First-principles data

| Formula | Symmetry | System | Functional | Remark | Result |
|---|---|---|---|---|---|
| nickel monoaluminide (NiAl) | #221 | [010]-oriented step edge on the aluminum-terminated (100) face, unreconstructed, one layer high, from the vicinal (301) surface with terraces 8.6 Å wide, second lowest-energy edge termination in PBEsol at midway chemical potentials, whose least coordinated atom is Al with 6 neighbours, with 0.5 more Al atoms per period than the crystal and its terraces would have, mean over the Al atoms with 9 neighbours within 2.98 Å | DFT-PBEsol | - | outward displacement from the bulk position normal to the vicinal surface 0.06 Å; average change from bulk in the lengths of bonds to neighboring atoms 2.0 % |
| elemental tantalum (Ta) | #229 | step edge parallel to [11̄0] between (110) terraces, unreconstructed, one layer high, from the vicinal (7 7 -2) surface with terraces 11.5 Å wide, for the Ta atom with 11 neighbours within 3.41 Å | DFT-PBEsol | - | outward displacement from the bulk position normal to the vicinal surface -0.01 Å; average change from bulk in the lengths of bonds to neighboring atoms -0.6 %; εd − EF (occupied states only) -1.59 eV |
| RuAl | Pm-3m | step along [011] on the Al-ended (100) surface, unreconstructed, one layer high, from the vicinal (6 -1 1) surface with terraces 12.6 Å wide, lowest-energy edge termination in PBEsol at midway chemical potentials, whose least coordinated atom is Al with 6 neighbours, stoichiometric, for the Al atom with 10 neighbours within 3.09 Å | DFT-PBEsol | - | outward displacement from the bulk position normal to the vicinal surface 0.00 Å; average change from bulk in the lengths of bonds to neighboring atoms -0.5 % |
| copper (Cu) | #225 | step edge parallel to [010] between (100) terraces, unreconstructed, one layer high, from the vicinal (401) surface with terraces 7.1 Å wide, mean over the Cu atoms with 8 neighbours within 3.03 Å | DFT-PBEsol | - | outward displacement from the bulk position normal to the vicinal surface -0.07 Å; average change from bulk in the lengths of bonds to neighboring atoms -1.2 %; εd − EF (occupied states only) -2.47 eV |
| Ru | P63/mmc | open step along [1-100] on the (0001) surface, unreconstructed, one layer high, from the vicinal (11-28) surface with terraces 5.4 Å wide, mean of two alternating steps, mean over the Ru atoms with 8 neighbours within 3.15 Å | DFT-PBEsol | - | outward displacement from the bulk position normal to the vicinal surface -0.11 Å; average change from bulk in the lengths of bonds to neighboring atoms -2.1 %; εd − EF (occupied states only) -2.73 eV |
| Ir | Fm-3m | step along [011] on the (100) surface, unreconstructed, one layer high, from the vicinal (11 -1 1) surface with terraces 14.9 Å wide, mean over the Ir atoms with 8 neighbours within 3.25 Å | DFT-PBEsol | - | outward displacement from the bulk position normal to the vicinal surface -0.10 Å; average change from bulk in the lengths of bonds to neighboring atoms -1.5 %; εd − EF (occupied states only) -2.97 eV |
| niobium trialuminide (NbAl₃) | #139 | (001) surface plane, D022 structure, 17.1 Å slab, relaxed in the 1×1 cell, cut between atomic planes 2.14 Å apart, with Al outermost on one side and Nb and Al on the other, on the side cut with Al outermost, for the Nb atom 2.09 Å below the outermost atom | DFT-r2SCAN | may depend on the slab's thickness | atomic displacement along the outward surface normal from the bulk-truncated position 0.02 Å; displacement parallel to the surface from the ideal bulk site 0.00 Å; q_Bader -0.58 e; closest Nb-Al contact 2.71 Å |
| scandium trialuminide (Al₃Sc) | #221 | (100) surface plane, L12 structure, 16.3 Å slab, relaxed in the 1×1 cell, cut between atomic planes 2.04 Å apart, with Al and Sc outermost on one side and Al on the other, on the side cut with Al and Sc outermost, for the Al atom 2.05 Å below the outermost atom | DFT-r2SCAN | - | atomic displacement along the outward surface normal from the bulk-truncated position 0.04 Å; displacement parallel to the surface from the ideal bulk site 0.00 Å; q_Bader -0.41 e; shortest Al-Al interatomic distance 2.809 Å |
| rhodium aluminide (RhAl) | #221 | (100) surface plane, 17.9 Å slab, relaxed in the 1×1 cell, cut between atomic planes 1.49 Å apart, with Al outermost on one side and Rh on the other, on the side cut with Rh outermost, for the Al atom 1.26 Å below the outermost atom | DFT-r2SCAN | r2SCAN probably overstates the clean faces' magnetism | atomic displacement along the outward surface normal from the bulk-truncated position 0.08 Å; displacement parallel to the surface from the ideal bulk site 0.00 Å; q_Bader 2.08 e; closest Al-Rh contact 2.455 Å; atomic moment μat 0.00 μ_B |
| elemental rhodium (Rh) | #225 | step edge parallel to [011] between (100) terraces, unreconstructed, one layer high, from the vicinal (7 -1 1) surface with terraces 9.3 Å wide, for the Rh atom with 7 neighbours within 3.20 Å | DFT-PBEsol | - | outward displacement from the bulk position normal to the vicinal surface -0.14 Å; average change from bulk in the lengths of bonds to neighboring atoms -1.9 %; εd − EF (occupied states only) -2.30 eV |
| cobalt metal (Co) | #194 | alternating A- and B-type close-packed steps on the (0001) surface, unreconstructed, one layer high, from the vicinal (01-18) surface with terraces 8.5 Å wide, mean of two alternating steps, mean over the Co atoms with 9 neighbours within 2.92 Å | DFT-PBEsol | - | outward displacement from the bulk position normal to the vicinal surface -0.04 Å; average change from bulk in the lengths of bonds to neighboring atoms -0.9 %; εd − EF (occupied states only) -2.04 eV; atomic moment μat 1.70 μ_B |
| W | Im-3m | step along [001] on the (110) surface, unreconstructed, one layer high, from the vicinal (750) surface with terraces 13.4 Å wide, for the W atom with 8 neighbours within 3.28 Å | DFT-PBEsol | - | outward displacement from the bulk position normal to the vicinal surface -0.19 Å; average change from bulk in the lengths of bonds to neighboring atoms -3.1 %; εd − EF (occupied states only) -2.22 eV |
| hafnium disilicide (HfSi₂) | #63 | (001) surface plane, C49 structure, axes c < a < b, 18.2 Å slab, relaxed in the 1×1 cell, cut between atomic planes 1.82 Å apart, with Hf and Si outermost on both sides, for the Si atom 1.88 Å below the outermost atom | DFT-r2SCAN | - | atomic displacement along the outward surface normal from the bulk-truncated position 0.09 Å; displacement parallel to the surface from the ideal bulk site 0.01 Å; q_Bader -0.56 e; shortest Si-Si interatomic distance 2.483 Å |
| gallium monophosphide (GaP) | #216 | (110) surface plane, 19.3 Å slab, relaxed in the 1×1 cell, cut between atomic planes 1.93 Å apart, with Ga and P outermost on both sides, for the Ga atom 2.04 Å below the outermost atom | DFT-r2SCAN | - | atomic displacement along the outward surface normal from the bulk-truncated position 0.08 Å; displacement parallel to the surface from the ideal bulk site 0.03 Å; q_Bader 0.88 e; closest Ga-P contact 2.363 Å |
| moly disilicide (MoSi₂) | - | step edge parallel to [11̄1] between (110) terraces, C11b structure, unreconstructed, one layer high, from the vicinal (3 2 -1) surface with terraces 9.8 Å wide, second lowest-energy edge termination in PBEsol at midway chemical potentials, whose least coordinated atom is Si with 5 neighbours, with 1 more Si atom per period than the crystal and its terraces would have, mean over the Si atoms with 8 neighbours within 3.13 Å | DFT-PBEsol | - | outward displacement from the bulk position normal to the vicinal surface -0.04 Å; average change from bulk in the lengths of bonds to neighboring atoms -0.4 % |
| titanium(III) nitride (TiN) | #225 | open-type step running in the [112̄] direction on the (111) facet with nitrogen termination, unreconstructed, one layer high, from the vicinal (375) surface with terraces 7.4 Å wide, second lowest-energy edge termination in PBEsol at midway chemical potentials, whose least coordinated atom is N with 2 neighbours, stoichiometric, for the N atom with 5 neighbours within 2.53 Å | DFT-PBEsol | - | outward displacement from the bulk position normal to the vicinal surface -0.16 Å; average change from bulk in the lengths of bonds to neighboring atoms 0.6 % |
| cobalt monoaluminide (CoAl) | #221 | (111) surface plane, 16.3 Å slab, relaxed in the 1×1 cell, cut between atomic planes 0.81 Å apart, with Al outermost on one side and Co on the other, on the side cut with Al outermost, for the outermost Al atom | DFT-r2SCAN | r2SCAN probably overstates the clean faces' magnetism | atomic displacement along the outward surface normal from the bulk-truncated position 0.00 Å; displacement parallel to the surface from the ideal bulk site 0.00 Å; q_Bader 1.29 e; closest Al-Co contact 2.469 Å; atomic moment μat 0.01 μ_B |
| Ag | Fm-3m | (110) surface, 16.0 Å slab, relaxed in the 1×1 cell, cut between atomic planes 1.45 Å apart, for the Ag atom 1.32 Å below the outermost atom | DFT-r2SCAN | - | atomic displacement along the outward surface normal from the bulk-truncated position 0.02 Å; displacement parallel to the surface from the ideal bulk site 0.00 Å; q_Bader -0.01 e; shortest Ag-Ag interatomic distance 2.839 Å |
| tungsten silicide (WSi₂) | #139 | (101) surface plane, C11b structure, 17.8 Å slab, relaxed in the 1×1 cell, cut between atomic planes 0.98 Å apart, with Si outermost on both sides, for the W atom 0.96 Å below the outermost atom | DFT-r2SCAN | - | atomic displacement along the outward surface normal from the bulk-truncated position -0.08 Å; displacement parallel to the surface from the ideal bulk site 0.06 Å; q_Bader 0.16 e; closest W-Si contact 2.548 Å |
| TaN | Fm-3m | (100) surface, 15.4 Å slab, relaxed in the 1×1 cell, cut between atomic planes 2.20 Å apart, with Ta and N outermost on both sides, for the outermost N atom | DFT-r2SCAN | in r2SCAN the structure is unstable, or nearly so, even before it's strained; may depend on the slab's thickness; r2SCAN probably overstates the clean faces' magnetism | atomic displacement along the outward surface normal from the bulk-truncated position 0.19 Å; displacement parallel to the surface from the ideal bulk site 0.23 Å; q_Bader -1.72 e; closest N-Ta contact 2.216 Å |
| nickel disilicide (NiSi₂) | - | A-type step on the (111) surface, fluorite structure, unreconstructed, terrace ending in a whole Si-Ni-Si layer, one layer high, from the vicinal (223) surface with terraces 15.4 Å wide, third lowest-energy edge termination in PBEsol at midway chemical potentials, whose least coordinated atom is Ni with 4 neighbours, with 1 fewer Si atom per period than the crystal and its terraces would have, mean over the Si atoms with 6 neighbours within 2.80 Å | DFT-PBEsol | - | outward displacement from the bulk position normal to the vicinal surface -0.11 Å; average change from bulk in the lengths of bonds to neighboring atoms -2.0 % |
| CoSi2 | - | B step (close-packed, with a triangular microfacet) on the (111) surface, fluorite structure, unreconstructed, terrace ending in a whole Si-Co-Si layer, one layer high, from the vicinal (110) surface with terraces 4.3 Å wide, second lowest-energy edge termination in PBEsol at midway chemical potentials, whose least coordinated atom is Si with 3 neighbours, with 1 more Si atom per period than the crystal and its terraces would have, for the Si atom with 9 neighbours within 2.76 Å | DFT-PBEsol | - | outward displacement from the bulk position normal to the vicinal surface 0.00 Å; average change from bulk in the lengths of bonds to neighboring atoms -1.5 % |
| TiSi2 | Fddd | (001) surface, C54 structure, axes b < a < c, 17.0 Å slab, relaxed in the 1×1 cell, cut between atomic planes 2.13 Å apart, with Ti and Si outermost on both sides, for the Si atom 2.14 Å below the outermost atom | DFT-r2SCAN | - | atomic displacement along the outward surface normal from the bulk-truncated position -0.02 Å; displacement parallel to the surface from the ideal bulk site 0.01 Å; q_Bader -0.59 e; shortest Si-Si interatomic distance 2.464 Å |
| Mo | Im-3m | (111) surface, 15.5 Å slab, relaxed in the 1×1 cell, cut between atomic planes 0.91 Å apart, for the Mo atom 1.42 Å below the outermost atom | DFT-r2SCAN | - | atomic displacement along the outward surface normal from the bulk-truncated position 0.13 Å; displacement parallel to the surface from the ideal bulk site 0.00 Å; q_Bader 0.15 e; shortest Mo-Mo interatomic distance 2.669 Å |
| lithium fluoride (LiF) | #225 | (100) surface plane, 16.0 Å slab, relaxed in the 1×1 cell, cut between atomic planes 1.99 Å apart, with Li and F outermost on both sides, for the outermost F atom | DFT-r2SCAN | - | atomic displacement along the outward surface normal from the bulk-truncated position 0.03 Å; displacement parallel to the surface from the ideal bulk site 0.00 Å; q_Bader -0.91 e; closest F-Li contact 1.996 Å |
| TiC | Fm-3m | (110) surface, 15.3 Å slab, relaxed in the 1×1 cell, cut between atomic planes 1.53 Å apart, with Ti and C outermost on both sides, for the C atom 1.46 Å below the outermost atom | DFT-r2SCAN | - | atomic displacement along the outward surface normal from the bulk-truncated position 0.06 Å; displacement parallel to the surface from the ideal bulk site 0.00 Å; q_Bader -1.82 e; closest C-Ti contact 2.025 Å |
| elemental bismuth (Bi) | #166 | (0001) surface plane, A7 structure, 16.6 Å slab, relaxed in the 1×1 cell, cut between atomic planes 2.53 Å apart, for the Bi atom 1.61 Å below the outermost atom | DFT-r2SCAN | - | atomic displacement along the outward surface normal from the bulk-truncated position 0.03 Å; displacement parallel to the surface from the ideal bulk site 0.00 Å; q_Bader 0.01 e; shortest Bi-Bi interatomic distance 3.071 Å |
| platinum (Pt) | #225 | (110) surface plane, 15.3 Å slab, relaxed in the 1×1 cell, cut between atomic planes 1.39 Å apart, for the Pt atom 1.16 Å below the outermost atom | DFT-r2SCAN | a lower, probably false magnetic state was set aside | atomic displacement along the outward surface normal from the bulk-truncated position 0.09 Å; displacement parallel to the surface from the ideal bulk site 0.00 Å; q_Bader 0.01 e; shortest Pt-Pt interatomic distance 2.676 Å |
| trisilicon tetranitride (Si₃N₄) | #176 | (112̄0) surface plane, β-Si3N4-type structure, 19.0 Å slab, relaxed in the 1×1 cell, a cut that shares one atomic plane's atoms between the two sides, with N outermost on both sides, for the Si atom 0.15 Å below the outermost atom | DFT-r2SCAN | - | atomic displacement along the outward surface normal from the bulk-truncated position 1.00 Å; displacement parallel to the surface from the ideal bulk site 1.27 Å; q_Bader 2.91 e; closest Si-N contact 1.585 Å |
| carborundum (SiC) | #186 | (101̄1) surface plane, 4H polytype, 15.5 Å slab, relaxed in the 1×1 cell, cut between atomic planes 0.48 Å apart, with Si outermost on one side and C on the other, on the side cut with C outermost, for the outermost C atom | DFT-r2SCAN | may depend on the slab's thickness | atomic displacement along the outward surface normal from the bulk-truncated position -0.05 Å; displacement parallel to the surface from the ideal bulk site 0.95 Å; q_Bader -2.00 e; closest C-Si contact 1.833 Å; atomic moment μat 0.47 μ_B |
| silicon(IV) oxide (SiO₂) | #152 | (101̄1) surface plane, α-quartz structure, 16.7 Å slab, relaxed in the 1×1 cell, a corrugated cut whose sides interlock by 0.76 Å, with O outermost on both sides, for the O atom 1.09 Å below the outermost atom | DFT-r2SCAN | the slab may have begun to change phase, so it may depend on the thickness; the indices depend on the axes' setting, which may be turned 180° about c from the usual one | atomic displacement along the outward surface normal from the bulk-truncated position -0.22 Å; displacement parallel to the surface from the ideal bulk site 0.21 Å; q_Bader -1.63 e; closest O-Si contact 1.613 Å |
| titanium (Ti) | #194 | open ledge with line direction [11̄00] on the (0001)-oriented surface, unreconstructed, one layer high, from the vicinal (11-24) surface with terraces 2.9 Å wide, mean of two alternating steps, mean over the Ti atoms with 6 neighbours within 3.41 Å | DFT-PBEsol | - | outward displacement from the bulk position normal to the vicinal surface -0.07 Å; average change from bulk in the lengths of bonds to neighboring atoms -1.5 %; εd − EF (occupied states only) -0.82 eV |